hexagonal NbTaN$_2$ (P-6)
functional: PET-OMat-S (machine-learned potential)
formation energy: -1.1 eV per atom

ZrMoN2 (P-3m1)
functional: PBEsol
formation energy: -1.1 eV per atom

rhombohedral EuB$_2$Se$_4$ (R-3)
functional: PBE+U
formation energy: -0.9 eV per atom

trigonal AlAgTe$_2$ (P3m1)
functional: BLYP
formation energy: -0.4 eV per atom

cubic CuAgNi$_2$ (Fm-3m)
functional: PET-OMat-S (machine-learned potential)
formation energy: 0.2 eV per atom

cubic TaAlBa$_2$O$_6$ (Fm-3m)
functional: r2SCAN
formation energy: -3.3 eV per atom

cubic AuLuK$_2$I$_6$ (Fm-3m)
functional: vdW-DF2
remark: doubtful: it includes the strain energy of another functional's geometry
formation energy: -1.5 eV per atom

rhombohedral LiAsO$_3$ (R3m)
functional: PBE+D3
formation energy: -1.2 eV per atom

rhombohedral SnGe$_3$C$_4$ (R-3m)
functional: PET-OMAD-S (machine-learned potential)
formation energy: 0.6 eV per atom

monoclinic MnIrS$_4$ (P2$_1$/c)
functional: PBEsol
formation energy: -0.7 eV per atom

In2AlSb3 (I-4m2)
functional: PBEsol
formation energy: -0.1 eV per atom

orthorhombic W$_3$NbSe$_8$ (Imm2)
functional: PBE+D3(BJ)
formation energy: -0.6 eV per atom